MnLaAs, (100)-oriented film, about 8 Å thick (on the ordered crystal's own axes), with Pr for the outermost La
functional: PBEsol
DOS within ~0.2 eV of EF: 1.733 states/eV per atom
spin polarization near the Fermi level: 52.05 %
maximum site-projected spin moment: 2.120 μB

tin selenide (SnSe), (001)-oriented film, about 12 Å thick, with S for the outermost Se
functional: rev-vdW-DF2
ionisation energy: 4.5 eV

antimony phosphate (SbPO4) (P21/m, No. 11), (010) surface plane, 14.6 Å film
functional: PBE+D3
remark: doubtful: it includes the strain energy of another functional's geometry
E_surf: 0.4 J/m²

CuCo (C2/m, No. 12), (100) surface plane, 16.5 Å film
functional: PET-OMat-S (machine-learned potential)
E_surf: 1.6 J/m²

Ti4CN (I-4m2, No. 119), (100) surface plane, 6.2 Å film
functional: PBEsol
theoretical band gap: 0.0 eV

thorite (thorium silicate), (110) surface plane, 12.6 Å film
functional: r2SCAN
electron affinity (EA): 2.5 eV

PdPtFe2 (Pmmm, No. 47), (110) surface plane, 6.5 Å film
functional: WC
DOS within ~0.2 eV of EF: 0.826 states/eV per atom
spin polarization near the Fermi level: -69.45 %
maximum site-projected spin moment: 3.097 μB

AlInAsSb (R3m, No. 160)
functional: PBEsol+D3(BJ)
theoretical band gap: 0.0 eV

W2Mo3S3Se7 (Cm), sheet, 1 layer
functional: rVV10
formation energy from the elements: -0.6 eV/atom

K4PtPd (R-3m)
functional: vdW-DF
remark: doubtful: it includes the strain energy of another functional's geometry
formation energy from the elements: -0.2 eV/atom

BiSbAs2O8 (Pm, No. 6)
functional: LDA
remark: doubtful: it includes the strain energy of another functional's geometry
formation energy from the elements: -1.6 eV/atom

InScN2 (P4/mmm, No. 123)
functional: PBE
cell length a: 3.252 Å
unit-cell parameter c: 4.655 Å

MnLiS2 (R-3m, No. 166), (11-20) surface plane, 5.3 Å film
functional: PBE
remark: not the ground state
mean distance to the closest neighbouring atom: 2.383 Å
slab thickness between the outermost nuclei: 3.462 Å
minimum interatomic distance: 2.327 Å

In4NPAs2 (Cm), (010) surface, 4.1 Å film
functional: PBE
electron affinity (EA): 3.8 eV

C15 Laves phase Rh2Ba
functional: PBEsol
DOS within ~0.4 eV of EF: 1.471 states/eV per atom

Ge5Si2C3 (R3m, No. 160), (11-20) surface plane, 3.5 Å film
functional: LDA
DOS within ~0.2 eV of EF: 0.378 states/eV per atom